{"formula": "ordered Ba0.25Ca0.75S", "sg": "P4/mmm, #123", "xc": "SevenNet-l3i5 (machine-learned potential)", "elastic modulus C44 [GPa]": 22.39, "Poisson's ratio (Hill)": 0.264, "vL (polycrystal) [km s⁻¹]": 5.294, "transverse sound velocity vt of the polycrystalline aggregate [km s⁻¹]": 3.000, "θD from elastic constants [K]": 333.6}